DFT results

| Crystal | Symmetry | Case | Method | Remark | Result |
|---|---|---|---|---|---|
| θ-Al₂Cu | - | ruthenium incorporated on the aluminum sublattice | PBEsol | not checked against measurements | ΔE^f (hydrostatic, ΔV/V0 = -1.5%) -63 meV; ΔE^f (hydrostatic, ΔV/V0 = +1.5%) 62 meV; E_f(ε) − E_f(0) for biaxial strain ε = -2% in the (001) plane 23 meV; E_f(ε) − E_f(0) for biaxial strain ε = +2% in the (001) plane -114 meV; ΔE^f (σ ∥ [100], ε = -1%) 1 meV; ΔE^f (σ ∥ [100], ε = +1%) -20 meV |
| AlBr₂I/γ-TiAl(110) (Al-terminated) | - | - | optB88-vdW//rev-vdW-DF2 | the same calculation in rev-vdW-DF2 missed its lab check | Ead (negative = bound) -2.16 eV; ΔEf [Al(s), HBr(g), HI(g), H₂(g) reference] -5.32 eV |
| gas-phase dissociative ionization e⁻ + nPrCOOH → nPr + HOCO⁺ + 2 e⁻ | - | parent molecule: butyric acid | ωB97M-V//ωB97X-D3(BJ) | - | thermochemical threshold Eth(0 K) 12.00 eV |
| amorphous In-Ga-Zn oxide (In:Ga:Zn = 10:1:1) | - | Zn atom (bonded to 5 O; 3.64 Å from the defect) at interstitial H (charge +1; as a hydroxyl; nearest metals Zn at 2.2 Å, In at 2.5 Å, In at 2.6 Å, In at 2.7 Å and In at 2.9 Å) | LAK on r2SCAN geometries | such values missed their lab check; a learned potential made the glass | ⁶⁷Zn quadrupole coupling constant (C_Q) 20.2 MHz |
| Rh₅Y | P6/mmm | r2SCAN-relaxed structure | PBEsol | - | mean Fermi velocity vF 4.08 ×10⁵ m/s |
| atomic F adsorbed on Ni/Si-terminated NiSi(010) (axes b < a < c) | - | - | r2SCAN+rVV10//rev-vdW-DF2 | the same calculation in rev-vdW-DF2 missed its lab check | Ead (negative = bound) -5.46 eV; formation energy w.r.t. HF(g) + H₂(g) -1.79 eV |
| cubic La₂O₃ | - | lithium at an interstitial site, using elemental reference phases for the atomic chemical potentials | r2SCAN with HSE06 band edges | a lower state may be missing; not checked against measurements | formation energy (EF = Eg/2) -1.17 eV; q minimizing the formation energy E_f(q) at EF = Eg/2 above the VBM 1 e |
| Ge-doped m-ZrO₂ (P21/c), 6.25 cat% Ge | - | epitaxially strained to the (111) plane of the polar phase at +3% biaxial strain, in its own lowest-energy orientation, single Zr₃₀Ge₂O₆₄ SQS | r2SCAN | not checked against measurements | mean static dielectric constant at fixed strain 21.8; strain-clamped static relative permittivity normal to the film, long axis at about 55° and twofold axis at about 55° to the normal, which lies in the obtuse angle 21.4; direction-averaged optical permittivity 4.93; smallest principal component of the clamped static dielectric tensor 17.6; intermediate principal value of the clamped static dielectric tensor 22.6; maximum principal static dielectric constant, strain-clamped 25.2 |
| single Co atom adsorbed on Ru(0001) at a biaxial strain of −3% | - | - | transition-state theory on r2SCAN+rVV10 | not checked against measurements | jump rate per path along the easiest diffusion direction at 25 °C 7.3e+09 s⁻¹; jump rate per path along the easiest diffusion direction at 100 °C 2.3e+10 s⁻¹; jump rate per path along the easiest diffusion direction at 250 °C 8.8e+10 s⁻¹ |
| AlN:In (8.33 cat%), layered hexagonal structure with the layers fixed flat | - | in-plane lattice fixed to that of wurtzite (0001) at -1% biaxial strain, one Al₄₄In₄N₄₈ special quasirandom structure | r2SCAN+rVV10 | - | effective number of nearest neighbors of Al 3.3; average bond distance of Al to its bonded neighbors 1.793 Å; effective number of nearest neighbors of In 3.7; average bond distance of In to its bonded neighbors 2.019 Å; effective number of nearest neighbors of N 3.2; average bond distance of N to its bonded neighbors 1.800 Å |
| a-InGaZnO₄ obtained at a quenching rate of 270 K ps⁻¹ | - | Ga atom (bonded to 5 O at 1.83 to 2.03 Å), quenched structure 1, no defects | r2SCAN | such values missed their lab check; a learned potential made the glass | ⁷¹Ga QCC (C_Q) -9.6 MHz; η (EFG) 0.16 |
| hydrogenated amorphous silicon carbon nitride (SiCN:H) with 39 at.% H (model composition Si₃₆N₂₂C₂₈H₅₄) | - | reaction Si-CH3 + HF → Si-F + CH4 of one molecule with one Si-CH3 bond, one typical bond, r = 1.86 Å, θ(Si–C–X) = 109°/112°/113°, nearest neighbors of attacked Si: 3 N and 1 C, of leaving C: 3 H and 1 Si | transition-state theory on r2SCAN+rVV10 | not checked against measurements; the glass is a bond-switching model; no tunnelling or back reaction | pre-exponential factor including the ZPE term at 900 °C (log10 of the value in s⁻¹) 13.2 |
| Y-O bond breaking by H₂O₂(aq), without O-O scission, in Y₂O₃ modeled as an Y(OH)₂(H₂O)-OY(OH)₂(H₂O) cluster | - | 3 additional explicit waters, etchant concentration 1 mol/L, via initial coordination of the entering group to the metal | ωB97M-V/SMD//B3LYP-D4 | this method missed its lab check; includes the metal's uptake of water; the metal may hold too few waters; forms with a further bridge, which can be much lower, were left out | Gibbs free energy of the reactant complex relative to the separated reactants at 25 °C -51.6 kJ mol⁻¹; first transition-state free energy referenced to the reactants at infinite separation (yttrium–oxygen bond formation, 25 °C) -40.5 kJ mol⁻¹; Gibbs free energy of the first intermediate (bond intact, new non-water ligand on the metal) relative to the separated reactants at 25 °C -40.5 kJ mol⁻¹; Gibbs energy ΔG at 25 °C of transition state 2 (2 hydrogen transfers) referenced to infinitely separated reactants -26.5 kJ mol⁻¹; Gibbs free energy of the second intermediate (bond intact, new non-water ligand on the metal) relative to the separated reactants at 25 °C -75.2 kJ mol⁻¹; ΔG(TS3, Y–O cleavage) vs. separated reactants at 25 °C -23.5 kJ mol⁻¹ |
| gas-phase dipolar dissociation e⁻ + PH(CF₃) → PH⁻ + CF₃⁺ + e⁻ | - | - | B2GP-PLYP-D3(BJ)//ωB97X-D3(BJ) | not checked against measurements | thermochemical threshold Eth(0 K) 10.92 eV |
| gas-phase reaction Al(Me-amd)(C2H5)2 → Al(C2H5)2 + Me-amd | - | Me-amd: N,N'-dimethylacetamidinate | a collision-limit estimate on r2SCAN-D4//PBE0-D3(BJ) with Lindemann falloff | not checked against measurements | common logarithm of an upper bound to k in s⁻¹ at 300 °C, N₂ bath gas at 100 Pa -22.9 |
| amorphous mixed oxide of indium, gallium and zinc in the atomic proportions 1:3:6 | - | O atom (bonded to 2 Ga and 2 Zn; 2.68 Å from the defect) at an O vacancy holding two H (charge +2; as one H on metal and a hydroxyl; the missing O was bonded to 1 In, 1 Ga and 2 Zn; nearest metals Ga at 1.9 Å, Zn at 2.0 Å, Zn at 2.2 Å, In at 3.1 Å and Ga at 3.5 Å) | LAK on r2SCAN geometries | such values missed their lab check; a learned potential made the glass | ¹⁷O QCC (C_Q) -2.93 MHz |
| a-Si₃N₄ with an areal density of 4.3 per nm² for NH₂ and 4.3 per nm² for NH | - | tricarbonyl(trimethylenemethane)ruthenium adsorbed on a full inhibitor layer of methanesulfonic acid (bound by MeSO3H + NH2* → CH3SO3* + NH3; 3.4 per nm²), 1.16 nm² supercell | r2SCAN+rVV10 | not checked against measurements; one patch of a glass that a learned potential made; the slab has a lower form | E_ads of the molecule (negative = bound) -0.68 eV |
| the reaction MoO(NH)Cl3* → MoO(HCl)NCl2* on Mo/N-terminated β-Mo2N(001) | - | - | harmonic transition-state theory on RPBE//rev-vdW-DF2 | no saddle was found on the path | log10(kf/s⁻¹) at 200 °C 1.2; log10(kf/s⁻¹) at 300 °C 3.6; log10(kf/s⁻¹) at 400 °C 5.3 |
| a free-standing (10-10) film of 6 cation layers cut from wurtzite (P63mc) ZnO | - | 2×1 cell, with 1 × (O replaced by 2 F) on each face per 34 Å² cell | r2SCAN+rVV10 | not checked against measurements | surface stress f along the 6.46 Å cell axis (f > 0 for tension) 1.13 N/m; in-plane surface stress normal to the 6.46 Å lattice vector (positive = tensile) -0.01 N/m; magnitude of the surface shear stress along the 6.46 Å cell edge 0.03 N/m |
| RuAl | Pm-3m | C trapped at a vacancy of Al, C next to 4 Ru and 1 Al, including the vacancy's formation, C taken from CH4 with release of H2, removed Al referred to the pure element | PBEsol on rescaled r2SCAN geometries | not checked against measurements | solution energy without ZPE correction 5.14 eV; solution energy with zero-point vibrational energy (ZPVE) evaluated at the r2SCAN level 4.59 eV |
| BPSG oxide with atomic ratios B/Si = 3/14 and P/Si = 2/14 (simulation cell Si₂₈B₆P₄O₇₅) | - | reaction P-O + H2O → P-OH + H-O of one molecule with one P-O bond, lowest among the bonds of this kind examined | rev-vdW-DF2 on r2SCAN+rVV10 geometries | barely checked against measurements; the glass is a bond-switching model; probably about 0.2 eV too low, to judge by coupled cluster on molecules; a higher saddle may lie on the way; the H passes by way of another atom | transition-state energy relative to the gas-phase molecule and pristine glass 0.74 eV |
| bare Ta(110) | - | ordered monolayer of the phosphonic acid C18H39O3P (R-PO(OH)2 → RPO3H* + ½ H2, R = octadecyl), 3.72 molecules per nm², 2 per cell | rev-vdW-DF2 | not checked against measurements | grafting energy per molecule from the vapour onto the ungrafted surface (favourable when negative) -4.58 eV; energy change per unit area on reaction of the gas with the uncoated surface (negative if energy is released) -17.1 eV/nm²; φ (uncoated substrate) 4.98 eV |
| Cr_Mo point defect in suspended monolayer 2H-MoS₂ | - | - | HSE06 | a hybrid suits the metal reservoir poorly; a lower bound, as the guest's own compounds aren't counted; not checked against measurements | E_f (q = 0, Mo-rich, μ_Cr = μ(bcc Cr)) 1.83 eV; E_f (q = 0, S-rich, μ_Cr = μ(bcc Cr)) -1.09 eV |
| amorphous mixed oxide of indium, gallium and zinc in the atomic proportions 1:3:2 | - | O atom (bonded to 1 Ga and 2 Zn at 1.80 to 2.02 Å), quenched structure 1, no defects | r2SCAN | such values missed their lab check; a learned potential made the glass | ¹⁷O QCC (C_Q) 4.57 MHz; η (EFG) 0.74 |
| isolated neutral V–Co diatomic system | - | unrestricted formalism, lowest electronic state obtained | scalar-relativistic r2SCAN | - | expectation value of the S² operator with the atoms 1.8 Å apart 3.10 |
| 3C-SiC | F-43m | interstitial Ta, charge +3, no free-carrier scattering | r2SCAN + T-matrix and Boltzmann transport | this method missed its lab check on dopants that give free carriers; the defect's scattering is probably a little low; may not be converged in the phonon mesh | lattice heat conductivity for 1 × 10¹⁷ defects per cubic centimetre at 300 K 498 W/(m·K); phonon thermal conductivity at 300 K and a defect density of 1 × 10¹⁸ cm⁻³ 457 W/(m·K); 300 K lattice thermal conductivity at a defect density of 1E19 cm-3 308 W/(m·K); lattice heat conductivity for 1 × 10²⁰ defects per cubic centimetre at 300 K 114 W/(m·K) |
| a shorted capacitor of tetragonal (P4mm) PbTiO3 (001) between Ru-ended RuAl(001) electrodes | - | 17 cation planes thick, ending in PbO, CsCl-type RuAl strained to fit the film, abrupt single-domain model, planes counted from the interface that the polarization points away from | r2SCAN+rVV10 | not checked against measurements; the electrode is strained by up to 8.0% | out-of-plane polar displacement of cations relative to anions in cation layer 7 0.50 Å; out-of-plane polar displacement of cations relative to anions in cation layer 8 0.36 Å; out-of-plane polar displacement of cations relative to anions in cation layer 9 0.50 Å; out-of-plane polar displacement of cations relative to anions in cation layer 10 0.36 Å; out-of-plane polar displacement of cations relative to anions in cation layer 11 0.50 Å; out-of-plane polar displacement of cations relative to anions in cation layer 12 0.36 Å |
| orthorhombic Pbcn HfO₂ | - | on a (111) polar-phase template at +2% epitaxial strain, each phase in its own minimum-energy orientation | r2SCAN+rVV10 | not checked against measurements | energy above the polar Pca2_1 film 55.6 meV per formula unit |
| ClF3 adsorbed on dried amorphous SiO2, with strained, exposed Si and 1.4 free OH per nm² | - | coverage 0.69 per nm², reacted: split into OFCl (with O from the surface, unbound) and 2 × F (on Si), 2 Cl-F bonds opened | ωB97M-V//r2SCAN+rVV10 | the same calculation in r2SCAN+rVV10 missed its lab check; one small patch, and a learned potential made the glass; the surface is metastable, as it has a lower form; other products may be lower | reactive adsorption energy from the gas (negative if exothermic) -4.58 eV |
| am-Ga₂O₃ | - | O atom (bonded to 3 Ga; 3.32 Å from the defect) at an O vacancy (charge +2; the missing O was bonded to 3 Ga; nearest metals Ga at 2.2 Å, Ga at 2.4 Å, Ga at 2.7 Å, Ga at 3.4 Å and Ga at 3.5 Å) | r2SCAN | such values missed their lab check; a learned potential made the glass | ¹⁷O QCC (C_Q) 3.26 MHz; η (EFG) 0.61 |
| TiN(111) covered by a complete O layer continuing the N sublattice, with H on one third of the O atoms | - | reaction O-H* + MoOF4 → O-MoOF3* + HF, 0.93 nm² supercell | RPBE//r2SCAN+rVV10 | not checked against measurements | ΔE_rxn (separated reactants → adsorbed products) 0.08 eV; reaction energy including product desorption, relative to the separated reactants 0.08 eV; gaseous product desorption energy 0.00 eV |
| amorphous SiO₂ with one added V atom | - | total charge +2, EF halfway between the band edges, sample mean over cells with the metal at each cell's lowest-energy site | DD-PBE0 on r2SCAN geometries | not checked against measurements; a learned potential made the glass | solution energy relative to an isolated V atom -3.89 eV |